Simulation summary

Task: estimate the HSE06 hybrid DFT result for a neutral Sn vacancy (site 2 of 2) in Zn3Al2Sn3N8 in P-4 (32-atom cell).
Answer: calculated maximum gap around the Fermi energy 0.411 eV, calculated E_LUMO − E_HOMO 0.411 eV, M_tot per cell 4 μB and largest atomic spin magnetic moment 0.644 μB

Q: What does HSE06+D3 give for SnZnS₂ (tin zinc sulfide) in Cm?
A: The avg. interlayer spacing is 4.491 Å.

Task: estimate the r2SCAN+D4 result for a neutral nitrogen vacancy (V_N) (site 5 of 6) in Ga₂B₅N₆As in Cm (supercell of 42 atoms) (remark: doubtful).
Answer: calculated maximum gap around the Fermi energy 0.288 eV

Task: estimate the HSE06 hybrid DFT result for a neutral oxygen vacancy (V_O) (6-fold site) in Ba₃SrFe₂O₉ (barium strontium iron oxide) in P3̄m1 (45-atom simulation cell, with respect to the elemental phases) (remark: not the ground state; doubtful: it includes the strain energy of another functional's geometry).
Answer: energy of formation -0.5 eV

Q: What does r2SCAN+D3(BJ)-ATM give for a (010)-oriented Cd₅S₃SeTe surface in Imm2 (6.4 Å thick film)?
A: The calculated minimum direct energy gap is 1.443 eV.

Task: estimate the HSE06 hybrid DFT result for the (010) surface of ScIn4N5 in Cm (7.0 Å film).
Answer: calculated bandgap 1.6 eV

Task: estimate the HSE06 hybrid DFT result for Zn₂CdO₃ (zinc cadmium oxide) in Cmc2₁.
Answer: atomic volume 13 Å^3/atom

Q: What does HSE12s give for the (100) surface of TaRhNiCu in I-4m2 (3.8 Å film)?
A: The calculated bandgap is 0.0 eV.

Q: What does r2SCAN meta-GGA give for a substitutional platinum impurity at the nickel site (Pt_Ni) in NbIrNiZn intermetallic in I4̄m2 (1 out of 8)?
A: The ΔE_sub is -0.7 eV.

Q: What does PET-OMat-S (machine-learned potential) give for NbSi₂C₃ in Imm2?
A: The atomic volume is 12 Å^3/atom.

Task: estimate the HSE06 hybrid DFT result for a (112̄0)-oriented NaGeP surface in P6₃mc (7.2 Å thick film).
Answer: electron affinity χ 2.9 eV

Task: estimate the TM result for Pb substituting for In (site 3 of 4) in In4Al3P3As4 in Cm (1 in 12) (remark: doubtful).
Answer: M_tot per cell 0.327 μB and largest atomic spin magnetic moment 0.042 μB

Task: estimate the PBEsol+SOC result for a substitutional tungsten impurity at the silver site (W_Ag) (5-fold site) in Ag₆GeSO₈ in I4₁/amd (1 out of 12).
Answer: M_tot per cell 0.966 μB, largest atomic spin magnetic moment 0.444 μB and maximum on-site orbital magnetic moment (absolute value) 0.016 μB

Q: What does r2SCAN meta-GGA give for Zn₂SnSe₂S₂ in P2?
A: The formation energy per atom is -0.7 eV atom⁻¹.

Q: What does DFT-LDA give for a (101̄0) thin film of CrIr₅ intermetallic (film thickness ca. 12 Å, Miller–Bravais indices {11-20} in the underlying hexagonal lattice)?
A: The mean density of states in a window of roughly ±0.2 eV centred on E_F is 1.258 states/eV per atom.

Task: estimate the r2SCAN meta-GGA result for VCo₅ intermetallic in C2/m (remark: doubtful).
Answer: crystal density 8.582 g/cc, mean nearest-neighbour (NN) spacing 2.475 Å, lattice parameter a 7.966 Å, b-axis lattice constant 3.531 Å, lattice parameter c 5.023 Å and ∠(a, c) of the conventional cell 108.8 °